crystal & symmetry & case & theory & theoretical widest DOS gap near the Fermi level EF [eV] & theoretical energy gap between occupied and unoccupied states [eV] \\
\hline
YGa4AlN6 & P3m1 & C substituting for N (site 6 of 6), 5.56% C & DFT-PBE & 1.396 & 0.000 \\